Simulation summary

Formula	Space group	System	Theory	Remark	Result
SnPtS2Se2	No. 12	nanosheet, layer count 1	r2SCAN+D3(BJ)	doubtful	conduction band minimum below the vacuum level 4.76 eV
MgVI4	No. 10	nanosheet, thickness of 2 layers	HSE06+D3	-	hole effective mass (harmonic mean over directions) 2.630 m₀; maximum site-projected spin moment 2.682 μB